Simulation summary

crystal	symmetry	case	functional	remark	density of states within about 0.4 eV of the Fermi energy [states/eV per atom]	degree of spin polarisation around EF [%]	M_tot per cell [Bohr magnetons]
PtCo4Mn3	P-4m2	palladium-for-cobalt substitution (site 3 of 3), 1 in 16	PBEsol	doubtful: two programs disagree under PBEsol	1.149	-36.14	7.503